Calculated properties

DFT-LDA gives hexagonal CoWP2(11-20) in P6_3/mmc (d_slab = 4.9 Å) (remark: doubtful) a density of states N(E) averaged over approximately E_F ± 0.2 eV of 0.668 states/eV per atom. r²SCAN+rVV10 predicts that tetragonal Ti2NbC2N(110) in I4mm (d_slab = 13.0 Å) has a density of states N(E) averaged over approximately E_F ± 0.2 eV of 0.350 states/eV per atom. mTASK predicts that tetragonal SmPtSi in I4_1md has a density of states N(E) averaged over approximately E_F ± 0.2 eV of 1.233 states/eV per atom, a spin polarization ratio near the Fermi energy of 66.07 % and a maximum local spin moment of 5.326 μ_B. HSEsol gives La2PdAs in Cmcm a density of states N(E) averaged over approximately E_F ± 0.2 eV of 0.554 states/eV per atom. GGA-PBEsol predicts that a (0001) film of Co2Se3 (about 10 Å thick) (remark: doubtful: the cells may differ in a second way, such as a distortion that only some of them made, so their differences needn't come from the stated change) has a density of states N(E) averaged over approximately E_F ± 0.2 eV of 0.724 states/eV per atom. DFT-LDA predicts that delta-Pd2Al3 has a density of states N(E) averaged over approximately E_F ± 0.2 eV of 0.232 states/eV per atom. vdW-DF2 predicts that tetragonal Pd2Cu2InSn(100) in I4mm (d_slab = 5.6 Å) has a density of states N(E) averaged over approximately E_F ± 0.2 eV of 0.350 states/eV per atom. HSE gives tetragonal La2AgCu(110) in P4/mmm (d_slab = 10.5 Å) (remark: doubtful) a density of states N(E) averaged over approximately E_F ± 0.2 eV of 0.839 states/eV per atom. r²SCAN+D3(BJ)-ATM predicts that tetragonal CaYRh2(110) in P4/mmm (d_slab = 9.5 Å) has a density of states N(E) averaged over approximately E_F ± 0.2 eV of 0.642 states/eV per atom. HSE gives the (10-10) surface of Mg3Pd2Ag3 in P-62m (12.6 Å film) a density of states N(E) averaged over approximately E_F ± 0.2 eV of 0.268 states/eV per atom. r²SCAN gives orthorhombic Sc2Pt2Ga in Immm a density of states N(E) averaged over approximately E_F ± 0.2 eV of 0.556 states/eV per atom. TASK gives orthorhombic Hf3Rh2PdGaAl2(010) in Amm2 (d_slab = 6.2 Å) a density of states N(E) averaged over approximately E_F ± 0.2 eV of 0.897 states/eV per atom. r²SCAN+rVV10 gives monoclinic TaNbNi2Al4(010) in Cm (d_slab = 3.8 Å) a density of states N(E) averaged over approximately E_F ± 0.2 eV of 0.701 states/eV per atom. HSEsol gives the (10-10) surface of Sc3NiGa3Ge2 in P-62m (22.9 Å film) a density of states N(E) averaged over approximately E_F ± 0.2 eV of 0.326 states/eV per atom. GGA-PBEsol predicts that orthorhombic Zr3FeN(110) in Cmcm (d_slab = 12.5 Å) has a density of states N(E) averaged over approximately E_F ± 0.2 eV of 0.755 states/eV per atom. vdW-DF gives tetragonal SrPdAgAs2(100) in P4/nmm (d_slab = 4.4 Å) a density of states N(E) averaged over approximately E_F ± 0.2 eV of 0.436 states/eV per atom.